Crystal  Symmetry  System  Functional  Remark  Result  measured
H2 S1 Sr2  #164  under +2.25% shear between [1-100] and [0001]  r2SCAN  -  absorption edge at α = 10 μm⁻¹ 3.614 eV; reflectance at 589 nm 12.46 %; RI at 589 nm 2.091; extinction coefficient k at 589 nm 0.000; RI at 193 nm 2.177; extinction coefficient k at 193 nm 1.169  -
Cu1 Na1 Se1  #67  +2% isotropic strain within the (001) plane  r2SCAN  doubtful: it relaxed to a cell whose proportions differ from the given one's by over 8%  absorption edge at α = 10 μm⁻¹ 3.223 eV; reflectance at 589 nm 17.23 %; RI at 589 nm 2.419; extinction coefficient k at 589 nm 0.000; RI at 193 nm 1.513; extinction coefficient k at 193 nm 1.448  -
O6 Pt1 Sr2 Ti1  #225  -  PBEsol  -  absorption edge at α = 10 μm⁻¹ 2.696 eV; RI at 589 nm 2.857; extinction coefficient k at 589 nm 0.079; RI at 193 nm 1.780; extinction coefficient k at 193 nm 1.274  -
Be1 Hg3 S4  #215  at p = 0.5 GPa  rSCAN  -  absorption edge at α = 10 μm⁻¹ 2.366 eV; reflectance at 589 nm 26.25 %; RI at 589 nm 3.056; extinction coefficient k at 589 nm 0.354; RI at 193 nm 2.300; extinction coefficient k at 193 nm 1.496  -
ScBiO4  Cmmm  +1% biaxial strain in the (010) plane  SCAN  -  absorption edge at α = 10 μm⁻¹ 2.329 eV; reflectance at 589 nm 19.66 %; RI at 589 nm 2.531; extinction coefficient k at 589 nm 0.366; RI at 193 nm 2.424; extinction coefficient k at 193 nm 1.505  -
LiNbO3-type ZnGeO3  -  -1.6% isotropic strain within the (11-20) plane  HSE06  -  absorption edge at α = 10 μm⁻¹ 5.304 eV; reflectance at 589 nm 10.34 %; RI at 589 nm 1.948; extinction coefficient k at 589 nm 0.000; RI at 193 nm 2.187; extinction coefficient k at 193 nm 0.271  -
Al2 Mg2 O5  #194  -  TASK  -  absorption edge at α = 10 μm⁻¹ 6.968 eV; reflectance at 589 nm 5.079 %; RI at 589 nm 1.582; extinction coefficient k at 589 nm 0.000; RI at 193 nm 1.787; extinction coefficient k at 193 nm 0.038  -
Ba2 Bi1 O9 Sc1 Sn2  #65  -  HSE06  -  absorption edge at α = 10 μm⁻¹ 4.149 eV; reflectance at 589 nm 14.62 %; RI at 589 nm 2.238; extinction coefficient k at 589 nm 0.000; RI at 193 nm 1.944; extinction coefficient k at 193 nm 1.133  -
Al1 Cu2 In1 Se4  #5  -  r2SCAN0  -  absorption edge at α = 10 μm⁻¹ 3.443 eV; reflectance at 589 nm 20.96 %; RI at 589 nm 2.689; extinction coefficient k at 589 nm 0.000; RI at 193 nm 2.804; extinction coefficient k at 193 nm 1.314  -
B1 N1  #216  under +3.6% shear between [110] and [001]  HSE06  -  absorption edge at α = 10 μm⁻¹ 10.36 eV; reflectance at 589 nm 11.55 %; RI at 589 nm 2.030; extinction coefficient k at 589 nm 0.000; RI at 193 nm 2.195; extinction coefficient k at 193 nm 0.000  unstrained B1 N1 (zincblende, F-43m): refractive index 2.117 (nominally at 540-590 nm)
stannite Cu2ZnSiS4  I-42m  +1.6% biaxial strain in the (110) plane, other dimensions held  r2SCAN  -  absorption edge at α = 10 μm⁻¹ 2.910 eV; reflectance at 589 nm 23.75 %; RI at 589 nm 2.898; extinction coefficient k at 589 nm 0.094; RI at 193 nm 2.501; extinction coefficient k at 193 nm 1.454  -
O6 Sn1 Y2 Zn1  #12  -  r2SCAN  -  absorption edge at α = 10 μm⁻¹ 5.009 eV; reflectance at 589 nm 12.13 %; RI at 589 nm 2.069; extinction coefficient k at 589 nm 0.000; RI at 193 nm 2.701; extinction coefficient k at 193 nm 0.834  -
Sc4In3N7  I4/mmm  at 6 GPa  mBEEF  -  absorption edge at α = 10 μm⁻¹ 3.105 eV; reflectance at 589 nm 27.22 %; RI at 589 nm 3.170; extinction coefficient k at 589 nm 0.185; RI at 193 nm 2.323; extinction coefficient k at 193 nm 1.659  -
Ge2 Hf1 O8 Ti1  #82  +1.6% isotropic strain within the (001) plane  DD-PBE0  -  absorption edge at α = 10 μm⁻¹ 4.212 eV; reflectance at 589 nm 13.98 %; RI at 589 nm 2.194; extinction coefficient k at 589 nm 0.000; RI at 193 nm 2.464; extinction coefficient k at 193 nm 0.903  -
wurtzite GaAs  #186  under +5.4% shear between [0001] and [1-100]  r2SCAN+D4  -  absorption edge at α = 10 μm⁻¹ 2.420 eV; reflectance at 589 nm 34.56 %; RI at 589 nm 3.839; extinction coefficient k at 589 nm 0.228; RI at 193 nm 1.398; extinction coefficient k at 193 nm 2.858  unstrained GaAs (F-43m): refractive index 3.37 (near infrared)
Bi2 Cu1 Na1 O2 S2  #115  -  GW (G0W0@r2SCAN)  -  absorption edge at α = 10 μm⁻¹ 2.671 eV; reflectance at 589 nm 27.38 %; RI at 589 nm 3.182; extinction coefficient k at 589 nm 0.192; RI at 193 nm 2.117; extinction coefficient k at 193 nm 2.167  -